## baddeleyite-type hafnium oxide, O-site P, 3-fold O site, q = +1, relaxed to an off-site P_i–V_O-like geometry, no phonon–carrier scattering, defect density 1e20 cm⁻³, isotropic average
PBEsol (partly with r2SCAN force constants) + T-matrix and Boltzmann transport results
remark: the same calculation in r2SCAN missed its lab check on dopants that give free carriers; the defect's scattering is probably a little low; the host's anharmonic force constants fit less well than usual
decrease in the lattice contribution to the thermal conductivity at room temperature: 25 %
excess thermal resistivity at room temperature: 25 m K/kW

## 4H-SiC in P63mc, Ta on C's site, 4H polytype, quasi-cubic (k) C site, charge +2, 1 unpaired electron, Ta relaxed off the site, no free-carrier scattering, 1e20 defects/cm³, averaged over directions
r2SCAN + T-matrix and Boltzmann transport results
remark: this method missed its lab check on dopants that give free carriers; the defect's scattering is probably a little low; leaves out scattering by the defect's spin or reorientation
decrease in the lattice contribution to the thermal conductivity at room temperature: 78 %
excess thermal resistivity at room temperature: 8.3 m K/kW

## rutile germanium dioxide, Ge-site W, charge state +1, 1 unpaired electron, free-carrier scattering neglected, defect concentration 1×10²⁰ cm⁻³, directionally averaged
PBEsol (partly with r2SCAN force constants) + T-matrix and Boltzmann transport results
remark: the same calculation in r2SCAN missed its lab check on dopants that give free carriers; the defect's scattering is probably a little low; leaves out scattering by the defect's spin or reorientation
decrease in the lattice contribution to the thermal conductivity at room temperature: 23 %
excess thermal resistivity at room temperature: 6.8 m K/kW